Computed values

1. h-BN in P63/mmc, vacancy of N next to interstitial H, at the measured lattice, charge -1, spin 1/2, about Cs symmetry, nucleus: B with 1 H at 1.17 Å and 2 N at 1.43 Å, 2.64 Å from the atom with the most spin: r²SCAN on HSE06 geometries ¹¹B quadrupolar coupling constant C$_{Q}$ 4.79 MHz, local spin population from Voronoi analysis 0.024 electrons
2. ZrHfO$_{4}$ in Pc, #7, point defect $\mathrm{Va_{Hf}}$, polar orthorhombic phase, Hf and Zr in alternate (001) planes, charge -3, spin 1/2, about C1 symmetry, nucleus: O with 1 Hf at 2.11 Å, 1 Zr at 2.14 Å and 1 O at 2.20 Å, with the most spin: hybrid DFT (HSE06) (remark: this charge is never the stable one) isotropic part of the ¹⁷O hyperfine tensor -45.7 MHz, ¹⁷O dipolar hyperfine coupling T (A∥ = a$_{iso}$ + 2T) -123 MHz, ¹⁷O nuclear quadrupole coupling e²Qq/h -13.5 MHz, quadrupolar asymmetry parameter η$_{Q}$ 0.29, local spin population from Voronoi analysis 0.810 electrons, s-orbital spin population in the atom's PAW sphere 0.012 electrons
3. amorphous InGaZnO$_{4}$ with a low mass density of 5.24 g cm⁻³, O atom (bonded to 1 In, 1 Ga and 2 Zn; to 1 In, 1 Ga and 1 Zn without the defect; 3.09 Å from the defect) at interstitial H (charge -1; as a hydroxyl; nearest metals Ga at 2.4 Å, Zn at 2.8 Å, In at 2.9 Å, Ga at 3.0 Å and Ga at 3.2 Å): DFT (r2SCAN) (remark: such values missed their lab check; a learned potential made the glass; it may ionize in a larger cell; metals trap two of the electrons, and in HSE06 such forms are almost never as stable as charge +1; includes a lasting rearrangement of the glass) ¹⁷O quadrupole coupling constant (C_Q) -2.95 MHz, η$_{Q}$ 0.20
4. HF adsorbed on amorphous SiO2 with 4.1 F per nm², coverage 0.69 per nm², intact: RPBE-D3//r²SCAN+rVV10 (remark: not checked against measurements; one small patch, and a learned potential made the glass; the surface is metastable, as it has a lower form) adsorption energy (negative if bound) -0.26 eV